Computed values

1. bare (111) face of copper, bis(ethylcyclopentadienyl)ruthenium adsorbed on a full inhibitor layer of butylsilane (bound by SiH3(nBu) → SiC4H11* + ½ H2; 6.1 per nm²), cell footprint 1.48 nm², gas pressure set to 10 Pa: transition-state theory on rev-vdW-DF2//r2SCAN+rVV10 (remark: not checked against measurements; with estimated vibrations) log10 of the equilibrium fractional coverage of the molecular (non-dissociated) precursor state at 250 °C, ignoring its reactions -10.9
2. pristine (100) surface of TiN, reaction [C4H3S]* + Mo(CO)6 → [C4H3S]Mo(CO)5* + CO at a full inhibitor layer of thiophene (bound by thiophene → C4H3S* + ½ H2; 3.9 per nm²), cell footprint 1.78 nm², gas pressure set to 10 Pa: transition-state theory on rev-vdW-DF2//r2SCAN+rVV10 (remark: not checked against measurements; with estimated vibrations) base-10 logarithm of the reactive sticking coefficient, 250 °C -14.5
3. bare (0001) face of ruthenium, full inhibitor layer of pinacolborane (bound by HBpin → BC6H12O2* + ½ H2), supercell area 1.57 nm², surface density 2.5 molecules per nm²: r2SCAN+rVV10 largest gap diameter 1.5 Å
4. bare CoSi2(111), ending in a Si-Co-Si trilayer, MoO2Cl2 adsorbed on a full inhibitor layer of (dimethylamino)trimethylsilane (bound by SiMe3(NMe2) → SiC5H14N* + H*; 2.7 per nm²), less one molecule per cell,, 1.10 nm² cell: transition-state theory on rev-vdW-DF2//r2SCAN+rVV10 (remark: not checked against measurements; with estimated vibrations) Arrhenius activation energy for molecular desorption (400 °C) 2.19 eV, log10(k_des/s⁻¹) for molecular desorption at 250 °C -1.9, log10(k_des/s⁻¹) for molecular desorption at 400 °C 2.9, log10(k_des/s⁻¹) for molecular desorption at 550 °C 5.8
5. bare (110) face of tungsten, reaction [C2H5O]* + HfI4 → I* + [C2H5O]HfI3 at a full inhibitor layer of ethanol (bound by EtOH → C2H5O* + ½ H2; 6.7 per nm²), less one molecule per cell,, cell footprint 1.48 nm², gas pressure set to 10 Pa: transition-state theory on optB88-vdW//r2SCAN+rVV10 (remark: not checked against measurements; from a constrained structure, not a true saddle; the reference layer relaxed to a lower form; the top may be a constrained point on the way into the layer; with estimated vibrations) log10[k(250 °C)/s⁻¹] for the adsorbed precursor state reacting -8.0
6. adsorbate-free amorphous HfO2, reaction Ru(tmm)(CO)3 → Ru(tmm)(CO)2* + CO (Ru(tmm)(CO)3 = tricarbonyl(trimethylenemethane)ruthenium) at a full inhibitor layer of (dimethylamino)trimethylsilane (bound by SiMe3(NMe2) → SiC3H9* + C2H6N*; 0.8 per nm²), cell footprint 1.19 nm², gas pressure set to 10 Pa: transition-state theory on ωB97M-V//r2SCAN+rVV10 (remark: not checked against measurements; one patch of a glass that a learned potential made; with estimated vibrations) lg(r_net / s⁻¹) per site, competing pathways excluded, T = 150 °C -8.0, lg(r_net / s⁻¹) per site, competing pathways excluded, T = 250 °C -6.7, lg(r_net / s⁻¹) per site, competing pathways excluded, T = 350 °C -5.7
7. amorphous SiO2 surface with an OH density of 4.1 nm⁻², HfCl4 adsorbed on a full inhibitor layer of phenylphosphonic acid (bound by PhPO3H2 + OH* → PC6H6O3* + H2O; 3.4 per nm²), supercell area of 1.45 nm²: transition-state theory on HSE06-D3(BJ)//r2SCAN+rVV10 (remark: not checked against measurements; one patch of a glass that a learned potential made; the slab has a lower form; with estimated vibrations) Arrhenius activation energy for molecular desorption (250 °C) 1.57 eV, log10(k_des/s⁻¹) for molecular desorption at 150 °C -0.8, log10(k_des/s⁻¹) for molecular desorption at 250 °C 2.8, log10(k_des/s⁻¹) for molecular desorption at 350 °C 5.3
8. β-Si3N4(0001) with 6.0 OH and 6.0 NH per nm², carrying the product of O-H* + Ru(cymene)(chd) → O-Ru(cymene)(chd·H)*, reaction Ru(cymene)(chd·H)* + H2 → RuH(cymene)* + chd·H2, cell footprint 1.50 nm², gas pressure set to 10 Pa: transition-state theory on optB88-vdW//r2SCAN+rVV10 (remark: not checked against measurements; a lower path may exist; the saddle may be that of another motion; the slab has a lower form) Arrhenius activation energy of the reaction from the adsorbed state at 250 °C 0.65 eV, log10[k(250 °C)/s⁻¹] for the adsorbed precursor state reacting 7.0, base-10 logarithm of the reverse rate coefficient in s⁻¹ at 250 °C 6.5, base-10 logarithm of the reactive sticking coefficient, 250 °C -5.9
9. Si(100)-(2×1), with one H on each dimer atom, carrying the product of Si-H* + Ru(cymene)(chd) → Si-Ru(cymene)(chd·H)*, H2 adsorbed, cell footprint 1.18 nm², gas pressure set to 10 Pa: transition-state theory on optB88-vdW//r2SCAN+rVV10 (remark: not checked against measurements; the precursor's own reaction is doubtful) log10 of the equilibrium fractional coverage of the molecular (non-dissociated) precursor state at 250 °C, ignoring its reactions -6.5
10. amorphous Al2O3 with 7.2 OH per nm², reaction O-H* + Si3H8 → O-SiH2(SiH3)* + SiH4, 1.11 nm² cell, gas at 10 Pa: transition-state theory on optB88-vdW//r2SCAN+rVV10 (remark: not checked against measurements; one patch of a glass that a learned potential made; other bonds change too; the slab has a lower form; with estimated vibrations) 250 °C desorption rate constant of the gaseous product, as log10(k/s⁻¹) 12.9
11. bare Mo(110), reaction C2H5O* → C2H4O + H* at a full inhibitor layer of ethanol (bound by EtOH → C2H5O* + ½ H2; 5.9 per nm²), 1.54 nm² cell: transition-state theory on r2SCAN+rVV10 (remark: this method missed its lab check on layers' densities and losses; the initial surface has a lower form; with estimated vibrations) log10 of the forward pre-exponential factor (in s⁻¹) at 250 °C 13.2, log10 k_fwd (k_fwd in s⁻¹) at 250 °C 9.1
12. disordered RuO2 layer on Ru(0001), with 3.8 OH per nm² (a model of ruthenium's native oxide), reaction CoCp2 → C10H9Co* + H* (by C-H scission, and then H2O leaves to the gas, taking the surface's OH with it; CoCp2 = bis(cyclopentadienyl)cobalt), 1.57 nm² cell: r2SCAN+rVV10 (remark: one patch of a glass that a learned potential made) d_TS(H–O) of the bond formed in the reaction 1.19 Å, d_TS(C–H) of the bond cleaved in the reaction 1.44 Å, lower bound for the imaginary normal-mode frequency of the first-order saddle point 1044 1/cm, ΔE_ZPE of the transition state with respect to the isolated reactants 0.04 eV
13. amorphous MoO3 with 4.1 OH/nm² (model of the native oxide on Mo), reaction [C2H5O]* + HfCl4 → Cl* + [C2H5O]HfCl3 at a full inhibitor layer of ethanol (bound by EtOH + OH* → C2H5O* + H2O; 3.4 per nm²), supercell area of 1.46 nm²: optB88-vdW//r2SCAN+rVV10 (remark: not checked against measurements; one patch of a glass that a learned potential made) E(adsorbed products) − E(separated reactants) -1.01 eV, net reaction energy with reactants and products at infinite separation 0.13 eV